ωB97M-V//ωB97X-D3(BJ) predicts that the gas-phase dissociation TaCl5(PMe3)⁺ → TaCl5 + PMe3⁺ (remark: not checked against measurements) has a dissociation energy (T = 0 K) of 0.35 eV.
r2SCAN+rVV10 gives the reaction C4H11O2Si* + H* → C4H10 + H2O2Si* at a full inhibitor layer of butyltrihydroxysilane (bound by Si(nBu)(OH)3 + H* → SiC4H11O2* + H2O; 2.8 per nm²) on a-SiO₂ (4.1 OH/nm²) (1.45 nm² of surface per supercell) (remark: one patch of a glass that a learned potential made; the slab has a lower form) a q_Bader of the reacting O atom at the transition state of -1.57 e, a q_Bader of the reacting H atom at the transition state of 0.43 e, a q_Bader of the reacting Si atom at the transition state of 3.28 e and a q_Bader of the reacting C atom at the transition state of -0.68 e.
rev-vdW-DF2//r2SCAN+rVV10 predicts that the reaction H(surface) + HI(g) → I(surface) + H2(g) on Ge(111), with one H on each top Ge atom, after replacing 7.2 H per nm² by I (1.25 nm² cell) (remark: r2SCAN+rVV10 missed its lab check on metals) has an average ΔE of reaction over the coverage range from zero to the present coverage of -0.83 eV and a mean energy change of the reaction on going from 4.8 nm⁻² to this coverage of -0.59 eV.
optB88-vdW//rev-vdW-DF2 predicts that CH₂CHCH₂O adsorbed on the Ru (0001) facet (remark: the same calculation in rev-vdW-DF2 missed its lab check) has a formation energy referenced to gas-phase CH₄, H₂O and H₂ of 2.00 eV.
harmonic transition-state theory on rev-vdW-DF2 gives the reaction Al(CH3CH(CH2)CH3)F* → AlF* + CH3CH(CH2)CH3* on Al-terminated Al3Ta(110) (remark: this method missed its lab check on barriers; the saddle has no imaginary mode on a rigid slab) a log10 of the forward rate constant in s⁻¹ at 200 °C of 4.2, a log10 of the forward rate constant in s⁻¹ at 300 °C of 5.8, a log10 of the forward rate constant in s⁻¹ at 400 °C of 6.9 and a log10 kb (s⁻¹ per site, unit coverages) at 300 °C of 11.8.
DFT (LDA) predicts that GaN (wurtzite), Zn content 8.33% and Sn content 8.33% of cation sites (0 GPa, Ga₄₀Zn₄Sn₄N₄₈ quasirandom supercell, single configuration) (remark: not checked against measurements) has a kt² of 2.3 %.
HSE06-D3//r2SCAN+rVV10 predicts that HfCl₄ on GaAs(110) with OH on all top Ga sites and H on all top As sites, one per site (coverage 0.74 per nm², reacted: split into HfCl3 (on O) and Cl (on Ga), 1 Hf-Cl bond opened) (remark: not checked against measurements; the surface is metastable, as it has a lower form; other products may be lower) has a ΔE_ads, reactive, from the gas phase (exothermic < 0) of -2.29 eV.
DFT-r2SCAN gives interstitial H in amorphous In-Ga-Zn-O with an In:Ga:Zn atomic ratio of 3:2:1 (hydroxyl O bridging Ga at 2.04 Å, Zn at 2.19 Å and In at 2.21 Å, 2.04 Å between H and the next-closest O, defect in the +1 state) (remark: a learned potential made the glass; this method's wavenumbers just missed their lab check) a harmonic vibrational frequency of the O-H stretch of 3594 cm⁻¹, a bond length d(O-H) of 0.974 Å and a Bader charge of the hydrogen atom of 0.59 e.
transition-state theory on ωB97M-V//r2SCAN+rVV10 gives dicarbonyl(cyclopentadienyl)(ethyl)ruthenium adsorbed on a-Ta₂O₅ (4.7 OH/nm²) (1.27 nm² of surface per supercell) (remark: not checked against measurements; one patch of a glass that a learned potential made; the slab has a lower form) an Arrhenius Ea for molecular desorption at 250 °C of 1.09 eV, a base-10 logarithm of the rate constant for desorption of the intact molecule in s⁻¹ at 150 °C of 5.4, a base-10 logarithm of the rate constant for desorption of the intact molecule in s⁻¹ at 250 °C of 7.9, a base-10 logarithm of the rate constant for desorption of the intact molecule in s⁻¹ at 350 °C of 9.5 and a base-10 logarithm of the rate constant for desorption of the intact molecule in s⁻¹ at 450 °C of 10.7.
rev-vdW-DF2//r2SCAN+rVV10 gives the reaction SiCl2(g) + H* → SiHCl2* (insertion in a surface bond) at a surface Si atom on H-passivated Si(001)-(2×1) with −3.0% biaxial in-plane strain (slab model with a 2.22 nm² lateral cell) (remark: not checked against measurements) a binding energy before reaction (negative if bound) of -0.46 eV and a reaction energy ΔE, separated reactants → product of -1.70 eV.
HISS predicts that a Si dangling bond (back-bonded to two Ge and one O) near the HfO₂/SiO₂/Si₀.₇₅Ge₀.₂₅(001) interface with Si₀.₇₅Ge₀.₂₅ strained to Si (0.4 Å into the Si0.75Ge0.25 from interface 4, the lower (001) face of Si0.75Ge0.25 against SiO2, total charge +1, reaction: Si-H + H in a bond of the channel → bare Si + H2) (remark: one path at one site in one model; the same calculation in HSE06 missed its lab check) has an initial state (IS) energy with the zero set at the noninteracting neutral dangling bond, gas-phase H₂ and Si₀.₇₅Ge₀.₂₅ valence-band-edge hole of -0.69 eV, an energy of the transition structure minus the summed energies of a lone neutral dangling bond, a gas-phase H₂ molecule and a hole at the Si₀.₇₅Ge₀.₂₅ VB maximum of 0.70 eV and a FS energy vs. bare neutral DB, H₂(g) and a hole at the Si₀.₇₅Ge₀.₂₅ VB edge of -0.21 eV.
rev-vdW-DF2 predicts that CHCC on the mixed aluminum/cobalt-terminated CoAl (110) surface has a closest C(ads)–Co(surf) contact of 1.85 Å, a closest C(ads)–Al(surf) contact of 2.06 Å, a r_max(C–C), adsorbate-internal bonds of 1.38 Å and an adsorbate C–H bond length of 1.10 Å.